## grain-boundary diffusion of the Ir self-interstitial atom in CsCl-type IrAl along the Σ3 (112) symmetric [1-10] tilt boundary
PBEsol results
remark: not checked against measurements
segregation energy referenced to the identical defect in bulk IrAl (negative values favor segregation): -2.22 eV